First-principles data

Q: What does r2SCAN+rVV10 with HSE06 band edges give for Fm-3m BaSe(100) on Fm-3m RbBr(100)?
A: The VBO (BaSe relative to RbBr) is 1.86 eV and the CBO (BaSe relative to RbBr) is -0.833 eV.

Task: estimate the r2SCAN+rVV10 result for a film of Pm-3m VTc (110) on P6_3/mmc AgAlO2 (10-10).
Answer: minimum interfacial distance 1.99 angstrom and interface dipole 0.865 eV

Task: estimate the HSE06 + SOC result for the AlGaN (Al fraction 0.3125)/AlGaN (Al fraction 0.875) interface on a (0001) AlN substrate (remark: this method failed a lab check: barrier for holes).
Answer: VBO (Al0.3125Ga0.6875N relative to Al0.875Ga0.125N) 0.567 eV

Q: What does r2SCAN+rVV10 with HSE06 band edges give for a Pnnm Pd2B (010)/I4/mmm Ca4Bi2O (001) Schottky contact (remark: this method failed a lab check: a barrier's change between two metals on one substrate)?
A: The n-type SBH is 1.41 eV and the p-type SBH is -0.484 eV.

Task: estimate the r2SCAN+rVV10 result for a film of P-3m1 SrMg2Bi2 (0001) on F-43m VFeSb (110).
Answer: work of separation (WoS) 1.45 J/m², minimum interfacial distance 2.50 angstrom and interface dipole -1.04 eV

Q: What does r2SCAN+rVV10 give for a film of Pbca PdSe2 (001) on C2/m Ga2O3 (100)?
A: The work of separation (WoS) is 0.485 J/m², the minimum interfacial distance is 2.83 angstrom and the interface dipole is -0.325 eV.

Task: estimate the r2SCAN with HSE06 band edges result for the WGe2–GaAs (001) interface (remark: this method failed a lab check: a barrier's change between two contacts on one III–V crystal; this method failed a lab check: a barrier's change between two nitrides or other such compounds on Si or Ge).
Answer: n-type SBH 0.648 eV and p-type SBH 0.578 eV

Task: estimate the r²SCAN result for Zn3Al2S6 (R3).
Answer: crystallographic density D_x 3.23 g/cm^3, formation energy ΔE_cp relative to the most competing phases 25 meV per atom and cohesive energy per atom 3.75 eV atom⁻¹

Task: estimate the r2SCAN+rVV10 with HSE06 band edges result for a Fm-3m Ca (111)/P-6m2 InSe (0001) Schottky contact (remark: this method failed a lab check: a barrier's change between two metals on one substrate).
Answer: n-type SBH 0.952 eV and p-type SBH 0.149 eV

Task: estimate the r2SCAN+rVV10 result for ZrNI on SnSe2.
Answer: interlayer binding energy 13.5 meV/Å^2, interlayer spacing 3.67 angstrom and interface dipole -0.0612 eV

Task: estimate the a dielectric-dependent hybrid + SOC result for the β-Al0.75In0.25GaO3/β-(Al0.125Ga0.875)2O3 interface on a (010) β-(Al0.125Ga0.875)2O3 substrate.
Answer: CBO (β-(Al0.125Ga0.875)2O3 relative to β-Al0.75In0.25GaO3) -0.250 eV, computed bandgap of β-Al0.75In0.25GaO3 5.58 eV and computed bandgap of β-(Al0.125Ga0.875)2O3 5.31 eV

Q: What does HSE06 with r2SCAN's spin-orbit shift give for a SiH/GeS heterobilayer?
A: The computed bandgap of GeS is 2.38 eV and the computed bandgap of SiH is 2.91 eV.

Q: What does r2SCAN+rVV10 give for P63/mmc LaSeF(0001) on Pmn21 Cu2CdSiS4(010)?
A: The work of separation (WoS) is 0.429 J/m², the minimum interfacial distance is 2.50 angstrom and the interface dipole is -0.116 eV.

Task: estimate the r2SCAN+rVV10 with HSE06 band edges result for the F-43m CdS (110)/Fm-3m KH (110) interface, fit 3.
Answer: VBO (CdS relative to KH) 1.07 eV and CBO (CdS relative to KH) -1.33 eV

Q: What does r²SCAN give for copper containing dissolved platinum?
A: The composition dependence of the stacking fault energy ∂γ_SFE/∂c is 1.49 mJ/m² per at.%, the stacking fault energy (SFE) of the pure host is 51.1 mJ/m² and the change in crystal volume due to one solute atom is 4.86 Å^3.

Q: What does r2SCAN+rVV10 give for a film of Pm-3m MgAu (110) on Fm-3m MnO (100)?
A: The minimum interfacial distance is 2.08 angstrom and the interface dipole is 0.996 eV.

Q: What does r2SCAN with HSE06 band edges give for the V3Si–Cd2SeTe (110) interface (remark: this method failed a lab check: a barrier's change between two contacts on one III–V crystal; this method failed a lab check: a barrier's change between two nitrides or other such compounds on Si or Ge)?
A: The n-type SBH is -0.349 eV and the p-type SBH is 1.45 eV.

Q: What does r2SCAN+rVV10 give for Pm-3m Ba3SnO(100) on I4/mmm Ba2HfS4(001)?
A: The minimum interfacial distance is 3.09 angstrom and the interface dipole is 0.309 eV.

Task: estimate the r2SCAN+rVV10 with HSE06 band edges result for a Fm-3m Pt (110)/Fdd2 TiP2S6 (100) Schottky contact (remark: this method failed a lab check: a barrier's change between two metals on one substrate).
Answer: n-type SBH 0.535 eV and p-type SBH 1.79 eV

Q: What does r2SCAN+rVV10 with HSE06 band edges give for a Fm-3m Au (110)/R-3m NaInSe2 (01-12) Schottky contact, fit 3 (remark: this method failed a lab check: a barrier's change between two metals on one substrate)?
A: The n-type SBH is 0.308 eV and the p-type SBH is 1.47 eV.

Q: What does r2SCAN+rVV10 give for a film of I4_1/amd ThCl4 (100) on Fm-3m Rb2S (110)?
A: The work of separation (WoS) is 0.163 J/m², the minimum interfacial distance is 3.17 angstrom and the interface dipole is 0.976 eV.

Q: What does r2SCAN+rVV10 give for a film of P2_1/c MoO2 (010) on P6_3/mmc Mg (0001)?
A: The work of separation (WoS) is 2.10 J/m², the minimum interfacial distance is 2.00 angstrom and the work function of MoO2 minus that of Mg is 2.32 eV.

Task: estimate the a dielectric-dependent hybrid + SOC result for the Ba0.5Ca0.5ZrO3/Sr0.5Pb0.5HfO3 interface on a (001) KTa0.75Nb0.25O3 substrate.
Answer: VBO (Ba0.5Ca0.5ZrO3 relative to Sr0.5Pb0.5HfO3) -1.15 eV, computed bandgap of Ba0.5Ca0.5ZrO3 5.47 eV and computed bandgap of Sr0.5Pb0.5HfO3 3.88 eV

Q: What does r2SCAN+rVV10 give for a film of Pm-3m Cu3Au (111) on R-3c Al2O3 (01-12) (remark: this method failed a lab check: work of separation)?
A: The work of separation (WoS) is 1.27 J/m².